DFT results

BaCaAg2As2 in P-3m1
functional: optB88-vdW
theoretical HOMO-LUMO energy gap ΔE_HL: 0.000 eV